| crystal | symmetry | functional | field gradient Vzz (Cr) [×10²¹ V/m²] | field gradient's asymmetry (Cr) | quadrupole coupling size (Cr) [MHz] | highest NQR line (Cr) [MHz] | field gradient Vzz (Fe) [×10²¹ V/m²] | field gradient's asymmetry (Fe) |
|---|---|---|---|---|---|---|---|---|
| CrFeB | Fmmm | DFT-r2SCAN | 2.77 | 0.15 | 10.0 | 5.04 | 1.48 | 0.31 |